First-principles data

compound; case; method; remark; ⁷¹Ga C_Q [MHz]
amorphous phase of In-Ga-Zn-O with 1:1:2 cation stoichiometry; "Ga atom (bonded to 4 O; 3.41 Å from the defect) at an O vacancy (charge 0; the missing O was bonded to 1 In and 2 Ga; nearest metals Ga at 1.5 Å, Ga at 1.6 Å, In at 2.3 Å, Zn at 3.1 Å and Ga at 3.4 Å)"; LAK on r²SCAN geometries; "such values missed their lab check; a learned potential made the glass"; -4.1
InGaZnO₄ in a low-density amorphous state at 5.24 g/cm³; "Ga atom (bonded to 4 O; 3.82 Å from the defect) at interstitial H (charge +1; as a hydroxyl; nearest metals Ga at 2.4 Å, In at 2.6 Å, Zn at 3.2 Å, Zn at 3.4 Å and Ga at 3.8 Å)"; HSE06 on r²SCAN geometries; "such values missed their lab check; a learned potential made the glass; the structure isn't a minimum in HSE06"; 14.6